Simulation summary

cubic Sc$_{3}$InN (100) on an orthorhombic Cr$_{3}$C$_{2}$ (001) substrate
functional: r2SCAN+rVV10
ideal work of separation: 3.12 J/m²
shortest nearest-neighbor distance across the interface: 2.15 Å
contact potential across the interface: -1.45 eV

cubic Au (110) on a rhombohedral SrZrN$_{2}$ (10$\bar{1}$4) substrate
functional: r2SCAN+rVV10
shortest nearest-neighbor distance across the interface: 2.11 Å
interface dipole potential step ΔV: 2.15 eV

tetragonal TaTe$_{4}$ (100)/monoclinic ZrO$_{2}$ (11$\bar{1}$) contact
functional: r2SCAN+rVV10 with HSE06 band edges
remark: this method failed a lab check: a barrier's change between two metals on one substrate
electron injection barrier: 2.74 eV
hole injection barrier: 2.47 eV

hexagonal V$_{2}$AlC (0001) on an orthorhombic AlInN$_{2}$ (100) [wurtzite (11-20)] substrate
functional: r2SCAN+rVV10
shortest nearest-neighbor distance across the interface: 1.87 Å
interface dipole potential step ΔV: 1.66 eV